formula, symmetry, system, theory, result
SiC, P63mc, "P_Si substitutional defect at a (0001) double Shockley SF (DSSF) with (6,2) stacking, 4H stacking, Zhdanov indices ordered towards the Si face, total charge +1 e", r2SCAN (VASP), "QTAIM charge of P in the site adjacent to the fault plane 2.1 e; minimum P–C separation for the site nearest the fault plane 1.819 Å; distance of the P atom from its nominal position when occupying the site nearest the fault plane 0.00 Å; Q_Bader(P), far from the fault 2.2 e; shortest nearest-neighbour distance d(P–C) at a site remote from the fault 1.817 Å; off-center displacement of P far from the fault 0.00 Å"
zinc-blende InP, -, "O at an interstitial site, charge state 0", r²SCAN, "Q_P (Bader, single atom at r = 1.6 Å from the defect centre) 0.41 e; Q_In (Bader, single atom at r = 2.1 Å from the defect centre) 0.99 e; Q_In (Bader, single atom at r = 2.9 Å from the defect centre) 0.82 e; Q_P (Bader, single atom at r = 3.3 Å from the defect centre) -0.81 e; Q_P (Bader, single atom at r = 3.4 Å from the defect centre) -0.81 e; Q_In (Bader, single atom at r = 3.4 Å from the defect centre) 0.79 e"
hexagonal GaN, -, "P substitutional on N next to F at an interstitial site, charge +1, atom: P with 1 F at 1.68 Å and 3 Ga at 2.20 to 2.22 Å, part of the defect", r²SCAN, ground-state q_Bader(P) -0.09 e
zinc-blende GaP, -, "H at an interstitial site, charge state +1", r²SCAN, "Q_P (Bader, single atom at r = 1.4 Å from the defect centre) -0.08 e; Q_Ga (Bader, single atom at r = 1.9 Å from the defect centre) 0.78 e; average partial charge from Bader analysis of 3 gallium atoms 3.0 Å away from the defect center 0.80 e; average partial charge from Bader analysis of 3 phosphorus atoms 3.1 Å away from the defect center -0.79 e; average partial charge from Bader analysis of 6 phosphorus atoms 4.0 Å away from the defect center -0.79 e; average partial charge from Bader analysis of 3 gallium atoms 4.1 Å away from the defect center 0.80 e"